| Crystal | System | Theory | Remark | Adsorption energy before reaction (negative if bound) [eV] | Reaction energy (from the separated reactants to the separated products) [eV] | Reaction energy (from the separated reactants to the adsorbed products, before desorption) [eV] | Desorption energy of the gaseous product [eV] |
|---|---|---|---|---|---|---|---|
| H-terminated Si(111) (one H per surface Si atom) | etch step (*Si)GeHCl2 + H2O(g) → *SiH + GeHCl2(OH)(g) (H2O breaking the last Ge-Si back bond), cell area 1.15 nm² | HSE06-D3(BJ)//r2SCAN+rVV10 with a CCSD(T) cluster correction | not checked against measurements | -0.21 | 0.40 | 0.09 | 0.31 |